Calculated properties

| crystal | symmetry | functional | direction-averaged linear CTE at 300 K (MLIP) [ppm/°C] | average coefficient of linear thermal expansion between 300 and 1000 K from a machine-learned interatomic potential [ppm/°C] | MLIP-predicted mode-averaged Gruneisen parameter at T = 300 K | MLIP-predicted isochoric thermal pressure coefficient at 300 K [MPa/K] | a-axis CTE at 300 K (MLIP) [ppm/°C] | b-axis CTE at 300 K (ML potential) [ppm/°C] |
|---|---|---|---|---|---|---|---|---|
| TaNi2Te2 | Pnma | a learned potential, quasi-harmonic to first order, on a structure that the potential relaxed and DFT didn't | 8.5 | 8.8 | 0.56 | 1.11 | 9.0 | 8.7 |